Calculated properties

At the r2SCAN meta-GGA level, the V_{Zr}^{×} defect in Zr2MnIn2S6 [#12] (33-atom host supercell) (remark: not the ground state; doubtful: the moment doesn't fit the electron count, so bands are partly filled on this k-mesh) shows a net spin moment of the cell of 11.22 μB and a largest spin moment on one atom of 4.084 μB.
According to TASK, the N_{i}^{×} defect in ZrI3 [#162] (24-atom host supercell) has a net spin moment of the cell of 1.001 μB and a largest spin moment on one atom of 0.319 μB.
According to GGA-PBEsol, the V_{Cd}^{×} defect (site 3 of 5) in Cd5MgS6 [#156] (48-atom host supercell) (remark: doubtful: the moment doesn't fit the electron count, so bands are partly filled on this k-mesh) has a net spin moment of the cell of 1.471 μB and a largest spin moment on one atom of 0.246 μB.
At the GGA-PBEsol level, Gd substituting for Ag in AgAlTe2 [I-42d] (1 in 10) (remark: doubtful) shows a net spin moment of the cell of 7.726 μB and a largest spin moment on one atom of 7.023 μB.